DFT results

formula	space group	case	functional	remark	result
PdO$_{2}$	I4$_{1}$/amd, #141	uniaxial [001] strain of -1.5%	r2SCAN meta-GGA	-	density of states within about 0.2 eV of the Fermi energy 0.448 states/eV per atom
RuCuAl	F-43m, #216	-	PET-OMat-S (machine-learned potential)	without LO-TO splitting	maximum zone-center phonon frequency (no LO-TO splitting) 280 cm^-1
ScTaO$_{4}$	Cmmm, #65	-	GW (G0W0@LDA)	-	calculated direct band gap 4.214 eV
MnRu3	Cmmm	-	DFT (PBE)	-	volume 13.9 Å³ per atom